Simulation summary

GaN, Mn–F complex (Mn_{Ga}–F_{N}), charge state -1, total spin 5/2, approximate point group C1
functional: PBEsol on HSE06 geometries
net unpaired spin on all fluorine atoms combined: 0.07 electrons
net unpaired spin on all gallium atoms combined: 0.20 electrons
net unpaired spin on all manganese atoms combined: 4.33 electrons
net unpaired spin on all nitrogen atoms combined: 0.40 electrons

beta-Ga2O3 (C2/m, No. 12), Li–F complex (Li_{Ga}–F_{O}), +2 charge state, total spin 3/2, 4-fold coordinated Ga site (mean Ga–O distance 1.84 Å) and 4-fold coordinated O site (mean O–Ga distance 2.01 Å), approximate point group Cs
functional: PBEsol on HSE06 geometries
remark: the ground state is unsure
net unpaired spin on all fluorine atoms combined: 0.00 electrons
net unpaired spin on all gallium atoms combined: -0.05 electrons
net unpaired spin on all lithium atoms combined: -0.01 electrons
net unpaired spin on all oxygen atoms combined: 3.05 electrons

monoclinic ZrO2, Y–F complex (Y_{Zr}–F_{O}), +1 charge state, spin-1/2, at the O site with 3 Zr neighbors at an average distance of 2.09 Å, near-C1 symmetry
functional: HSE06
net unpaired spin on all fluorine atoms combined: 0.00 electrons
net unpaired spin on all oxygen atoms combined: 1.04 electrons
net unpaired spin on all yttrium atoms combined: 0.00 electrons
net unpaired spin on all zirconium atoms combined: -0.04 electrons